We ran r²SCAN on Cs2Ti2O5 [#12] and found that its Cs-site bond length averaged over the 3 nearest neighbours is 3.117 Å.